Compound  System  Method  Remark  Transition-state energy relative to the separated reactants [eV]
hydroxylated monoclinic ZrO₂ (1̄11) surface with a bridging OH density of 4.5 nm⁻²  reaction Hf(OtBu)4 → Hf(OtBu)3* + OtBu* (Hf(OtBu)4 = tetrakis(tert-butoxo)hafnium), 1.33 nm² cell  ωB97M-V//r²SCAN+rVV10  r2SCAN+rVV10 missed its lab check on barriers; a lower path may exist; crowded by its periodic images; the saddle may be that of another motion  -1.89